{"compound": "Pt2 S1 Se5 W1", "space_group": "P3m1", "method": "MN12-SX", "theoretical bandgap energy [eV]": 0.0}
{"compound": "W2 Zr5", "space_group": "R-3m", "method": "PBEsol", "theoretical bandgap energy [eV]": 0.0}
{"compound": "beta-tungsten oxide (W10O29)", "system": "[001], [010] shear strain component = +1.2%", "method": "HSE06", "theoretical bandgap energy [eV]": 0.0}
{"compound": "Mg3MnO4", "space_group": "Cmmm", "method": "HSE06", "theoretical bandgap energy [eV]": 3.9}